Simulation summary

At the r²SCAN level, [010](001) slip in gallium oxide in C2/m, #12 (cut between planes with d = 0.72 Å, axes chosen so that a > c > b) shows a Burgers vector magnitude of the slip of 3.040 angstrom. According to r²SCAN, an In atom (bonded to 6 O; 2.25 Å from the defect) at an O vacancy holding one H (charge -1; as H on metal; the missing O was bonded to 1 In, 2 Ga and 1 Zn; nearest metals Ga at 1.8 Å, In at 2.0 Å, In at 2.2 Å, Zn at 2.5 Å and In at 3.2 Å) in amorphous multicomponent oxide with In, Ga and Zn cations in a mole ratio of 1:2:1 (remark: not checked against measurements; a learned potential made the glass; the structure isn't a minimum in HSE06; metals trap two of the electrons, and in HSE06 such forms are almost never as stable as charge +1; without the cell's charged background, about 0.2 eV higher per unit of positive charge; with the core hole its sign may differ) has an initial-state In 1s core-level binding energy shift relative to the In average in the defect-free film of -0.12 eV and an initial-state indium 1s core-electron binding energy minus that of the same atom without the defect of 0.28 eV. At the r²SCAN level, the bound P–vacancy pair, with the vacancy on the Si site, in titanium disilicide in Fddd, #70 (P coordinated by 5 Ti and 9 Si) (remark: rough, from a coarse k-mesh) shows an Ω_rel of -1.7 Å^3. According to ωB97M-V/SMD//B3LYP-D4 with 12 explicit outer waters, the aqueous equilibrium [Zn(C3H2O4)(H2O)4] + H2O ⇌ [Zn(C3H2O4)(OH)(H2O)4]⁻ + H⁺ (ligand, in any protonation state: malonate) (remark: this method missed its lab check; the method's mean absolute error on like measurements is 1.6 log units) has an acid dissociation exponent at 25 °C of 11.6 and a standard Gibbs energy of reaction (Δ_rG°) at 25 °C of 66.4 kJ/mol. According to HSE06-D3(BJ)//r²SCAN+rVV10, a full inhibitor layer of 3-hexyne (bound by hexyne + H* → C6H11*) on amorphous SiO2 with 4.1 OH/nm² (1.45 nm² supercell, coverage of 3.4 molecules/nm²) (remark: r2SCAN+rVV10 missed its lab check on layers' densities and losses; one patch of a glass that a learned potential made; the slab has a lower form; this layer may not form) has a mean reaction energy per molecule of -1.50 eV. According to RPBE, In_4 on bare β-Mo2N-type tetragonal W2N(001) (unreacted on the surface) (remark: the same calculation in r2SCAN+rVV10 missed its lab check; the surface is metastable, as it has a lower form) has an energy of the heaped or upright form less the flat-lying form of 0.50 eV. At the RPBE//r²SCAN+rVV10 level, the reaction H* + H* → H2(g) (recombinative desorption) at two top atoms that surface each other across a trough (Ga-H and N-H) on otherwise clean GaN(10-10) (1.32 nm² cell) (remark: not checked against measurements) shows an energy of reaction to the separated products of 1.12 eV, an E_rxn, adsorbed final state, no desorption of 1.16 eV and a product desorption energy of -0.04 eV. According to PBE0-D3(BJ)/SMD//B3LYP-D4, the solution-phase oxidation by HO2⁻ of the Si–Ge linkage in SiH3–GeH3 (a cluster mimicking SiGe, with water as solvent) (3 additional explicit water molecules, 1 M etchant, stepwise oxidation) (remark: this method missed its lab check) has a ΔG(separated reactants → reactant complex) at 25 °C of 18.6 kJ/mol, a Gibbs energy of activation Δ‡G for TS1 measured from the isolated reactants (formation of the Si-O bond, 25 °C) of 36.1 kJ/mol, a ΔG of the adduct intermediate with respect to the separate reactants at 25 °C of 15.1 kJ/mol, a relative Gibbs energy of TS2 at 25 °C (forming Ge–O, breaking Si–Ge and O–O, separated reactants = 0) of 42.1 kJ/mol and a free energy of the product complex with respect to the isolated reactants at 25 °C of -406.3 kJ/mol. According to HSE06, wurtzite Al0.75Sc0.25N:Ge with 12.5% cation-site substitution and 4.17% of cation sites vacant for charge compensation (cell and ions relaxed to zero stress, one Al28Sc12Ge6N48 SQS cell, single ferroelectric domain) (remark: the same calculation in r2SCAN+rVV10 missed its lab check) has a piezoelectric tensor component d33 of 13.2 pm/V, a piezoelectric tensor component d31 of -4.3 pm/V, a piezoelectric tensor component d15 of -2.7 pm/V and a d33,f of a substrate-clamped film along the c axis of 9.36 pm/V. According to r²SCAN, the Li-rich antiphase boundary on (1 0 1) with displacement vector 1/2[1 -1 0] in L12 Al3Li has an excess volume per area (against the perfect crystal with as many atoms) of 0.00 Å, a minimum Li-Li internuclear distance of 2.84 angstrom, a shortest Li-Al contact of 2.78 angstrom and a minimum Al-Al internuclear distance of 2.80 angstrom. At the r²SCAN+rVV10 level, Lu-doped polar orthorhombic ZrO2 (Pca2₁) with Lu on 18.8% of cation sites and charge-compensating vacancies on 4.69% of O sites (σ = 0, Zr26Lu6O61 SQS (one configuration), monodomain, direction 1 = longest axis, direction 3 = +P defined from the fluorite structure) (remark: not checked against measurements; the polar phase is strongly distorted; functionals disagree widely) shows a piezoelectric tensor component d33 of 0.3 pm/V and a d33,f of a substrate-clamped film along the c axis of -0.09 pm/V. According to HSE06 on r²SCAN geometries, an O atom (bonded to 2 In and 2 Zn at 2.00 to 2.26 Å) in In-Zn-O in the amorphous phase (In:Zn at. ratio 1:2) (no defects, quench #2) (remark: such values missed their lab check; a learned potential made the glass) has a NQCC C_Q for ¹⁷O of 3.07 MHz. At the r²SCAN+rVV10 level, GaEt3 adsorbed on TiN(111), with a full layer of O in the places of the next N (undissociated, 1.08 molecules/nm²) (remark: not checked against measurements; an idealized termination) shows an E_ad (negative values indicate attraction to the surface) of -0.79 eV. According to HSE06, interstitial oxygen in amorphous indium gallium oxide (In:Ga = 1:2) (site with a peroxide configuration at q = 0, O–Ga and O–In bonds of 1.95 and 2.25 Å on one O and 1.97 and 2.30 Å on the other, respectively, E_F at the CBM, referenced to ½O2) (remark: a learned potential made the glass; not checked against measurements, and a related check on crystals missed; a single hole may be bound too weakly; one site in one model; includes a lasting rearrangement of the glass; a lower form of another sort isn't counted) has a formation energy in charge state -1 of 0.26 eV. According to PBE0-D3(BJ)//ωB97X-D3(BJ), the gas-phase dissociative electron attachment e⁻ + GaOCl → GaCl⁻ + O (remark: not checked against measurements) has a 0 K thermochemical threshold energy of 2.66 eV. According to LAK on r²SCAN geometries, an O atom (bonded to 3 In; 2.87 Å from the defect) at interstitial H (charge -1; as H on metal; nearest metals In at 1.8 Å, In at 2.0 Å, In at 2.5 Å, In at 3.3 Å and In at 3.7 Å) in amorphous In2O3 (a-In2O3) (remark: such values missed their lab check; a learned potential made the glass; usually not the lowest form at this charge) has a NQCC C_Q for ¹⁷O of 4.97 MHz.